First-principles data

HSE run on Zn₂HfO₄ [No. 74], B on the Zn site (4-fold site), 1 of 8 replaced (remark: doubtful: it includes the strain energy of another functional's geometry) finished: substitution energy E_sub = 2.49 eV
rVV10 run on NbW3Se6Te2 [Pm], Mo substituting for W (site 1 of 3), 1 in 6 finished: substitution energy E_sub = -0.47 eV
GGA-PBEsol run on reidite (ZrSiO4) [I41/a], Se substituting for Si, 1 in 4 finished: substitution energy E_sub = 7.67 eV
r²SCAN run on Ti₃Ir₂Sn₃ [No. 189], Zr on the Ti site, 1 of 9 replaced finished: substitution energy E_sub = -0.15 eV
optB88-vdW run on Al₃As₂Sb [No. 31], Sn on the Al site (next to 4 As), 1 of 12 replaced (remark: doubtful: it includes the strain energy of another functional's geometry) finished: substitution energy E_sub = 1.65 eV
r2SCAN+rVV10 run on SnGeSe3 [P-31m], Al substituting for Sn, 1 in 6 finished: substitution energy E_sub = -1.27 eV
GGA-PBEsol run on Zr₂S [No. 194], Hf on the Zr site, 1 of 16 replaced finished: substitution energy E_sub = 0.07 eV
r2SCAN+rVV10 run on β-GaSe [No. 194], Fe on the Se site, 1 of 16 replaced (remark: doubtful: it includes the strain energy of another functional's geometry) finished: substitution energy E_sub = 4.34 eV
GGA-PBEsol run on Ag₂CuPS₄ [No. 82], Si on the P site, 1 of 4 replaced finished: substitution energy E_sub = -0.94 eV
GGA-PBEsol run on MgAg2SnSe4 [I-4], Bi substituting for Sn, 1 in 4 finished: substitution energy E_sub = 1.08 eV
r²SCAN run on Hf₂PdSi₂ [No. 127], Ti on the Hf site, 1 of 12 replaced finished: substitution energy E_sub = 0.25 eV
HSE run on SrPuO4 [R-3m], P substituting for O (4-fold site), 1 in 16 (remark: doubtful: the cells may be in different spin or electronic states, so their differences needn't come from the stated change) finished: substitution energy E_sub = 6.15 eV
AM05 run on CaGeO3 perovskite [Pnma], Pb substituting for Ge, 1 in 8 (remark: doubtful: it includes the strain energy of another functional's geometry) finished: substitution energy E_sub = 3.34 eV
SG4 run on beta1-Cu₃Al, Sb on the Al site, 1 of 8 replaced finished: substitution energy E_sub = 1.23 eV
GGA-PBEsol run on matlockite-type GdOCl, S on the Cl site, 1 of 8 replaced finished: substitution energy E_sub = 2.94 eV
DFT-LDA run on V4Cr3Ir [P4/mmm], Hf substituting for V, 1 in 16 (remark: doubtful: it includes the strain energy of another functional's geometry) finished: substitution energy E_sub = 0.74 eV
r2SCAN+D3(BJ) run on PdNb₂S₆ [No. 12], P on the S site (site 1 of 3), 1 of 18 replaced finished: substitution energy E_sub = 1.75 eV
HSE run on ordered In₀.₃₇₅Al₀.₆₂₅P [No. 160], Ti on the Al site (site 4 of 5), 1 of 20 replaced (remark: doubtful: it includes the strain energy of another functional's geometry) finished: substitution energy E_sub = 0.84 eV
r²SCAN run on cubic ReO₃, Se on the O site, 1 of 24 replaced (remark: doubtful) finished: substitution energy E_sub = 4.61 eV
MACE-MPA-0 (machine-learned potential) run on BeZnTe₂ [No. 122], Ga on the Zn site, 1 of 8 replaced finished: substitution energy E_sub = 0.46 eV
HSE run on LaMn₄Al₈ [No. 12], Pb on the Al site (10-fold site), 1 of 16 replaced (remark: not the ground state) finished: substitution energy E_sub = 1.21 eV
HSE run on Ta₂CoAl₃ [No. 166], Hf on the Ta site, 1 of 8 replaced finished: substitution energy E_sub = 0.00 eV
optB88-vdW run on Pt₄Pd₃Al [No. 12], Cd on the Al site, 1 of 4 replaced (remark: doubtful: it includes the strain energy of another functional's geometry) finished: substitution energy E_sub = 2.24 eV
PET-MAD-S 1.6 (machine-learned potential) run on Ca₂PtAuN [No. 123], P on the N site, 1 of 8 replaced finished: substitution energy E_sub = 0.42 eV